Ga3Al2P5 in Imm2, (010) surface, 9.6 Å film / LDA / conduction band minimum below the vacuum level: 4.61 eV
tetragonal AuCuIn2Te4 in I-42m, Hg_Au, 1 of 5 replaced / MACE-MPA-0 (machine-learned potential) / ΔE_sub: 0.23 eV
Ba2AuInO4 in P4/mmm, neutral Au vacancy, 32-atom cell, from the pure elements / vdW-DF-cx (remark: doubtful: it includes the strain energy of another functional's geometry) / defect formation enthalpy ΔH_f: 1.77 eV
trigonal ZrSn2S6 in P-31m, sheet, N = 2 layers / rVV10 / hole effective mass m_h* harmonically averaged over directions: 1.993 m_0